Formula & Symmetry & System & measured & Functional & Remark & Result \\
\hline
Hf3NbFe8 & P3m1 & -1.6% uniaxial strain along [0001] & - & LAK & - & density of states within about 0.4 eV of the Fermi energy 0.523 states/eV per atom; degree of spin polarisation around EF 16.86 %; largest on-site spin moment 2.589 Bohr magnetons \\
monoclinic Sn5SbAs6 & Cm, no. 8 & - & - & SCAN & - & density of states within about 0.4 eV of the Fermi energy 0.369 states/eV per atom \\
cubic Sn8Ge7C & F-43m, no. 216 & - & - & r²SCAN & - & density of states within about 0.4 eV of the Fermi energy 0.121 states/eV per atom \\
orthorhombic Fe3Co2Ni7 & Pmmm, no. 47 & (001) plane strained biaxially by -2% & - & PBE & - & density of states within about 0.4 eV of the Fermi energy 0.827 states/eV per atom; degree of spin polarisation around EF -55.18 %; largest on-site spin moment 2.781 Bohr magnetons; energy difference ΔE with respect to the unstrained lattice 7.477 meV per atom; average of the two in-plane principal stresses (tension taken as positive) -5.548 GPa \\
InWO3 & Pm-3m & started as R3c & - & PBE & doubtful & density of states within about 0.4 eV of the Fermi energy 0.260 states/eV per atom \\
tetragonal NaNb4O5F & P4/mmm, no. 123 & - & - & AM05 & - & density of states within about 0.4 eV of the Fermi energy 0.238 states/eV per atom \\
tetragonal Fe4Pt5Ni7 & P-4m2, no. 115 & - & - & LDA & - & density of states within about 0.4 eV of the Fermi energy 0.956 states/eV per atom; degree of spin polarisation around EF -49.06 %; largest on-site spin moment 2.923 Bohr magnetons \\
orthorhombic Sr2Cu3InO7 & Pmmm, no. 47 & -1% axial strain in the [001] direction & - & PBE & - & density of states within about 0.4 eV of the Fermi energy 0.269 states/eV per atom; energy difference ΔE with respect to the unstrained lattice 0.517 meV per atom; uniaxial stress σ (positive in tension) -1.383 GPa \\
triclinic NaTaOH3 & P-1, no. 2 & - & - & PBE & - & density of states within about 0.4 eV of the Fermi energy 0.124 states/eV per atom \\
orthorhombic Re2MoO9 & Cmmm, no. 65 & - & - & PW91 & doubtful & density of states within about 0.4 eV of the Fermi energy 0.297 states/eV per atom \\
orthorhombic CdCoO2 & Pmmm, no. 47 & - & - & PBE & - & density of states within about 0.4 eV of the Fermi energy 0.495 states/eV per atom; largest on-site spin moment 2.503 Bohr magnetons \\
CsCl-type MnZn & - & +1.6% biaxial strain in (001), no Poisson relaxation & unstrained Mn0.50Zn0.50 (alloy, β1, CsCl type, Pm-3m): ordered moment = 3.4 μB (for Mn, canted, total Mn moment, neutron diffraction) & optB88-vdW & - & density of states within about 0.4 eV of the Fermi energy 0.675 states/eV per atom; largest on-site spin moment 3.350 Bohr magnetons \\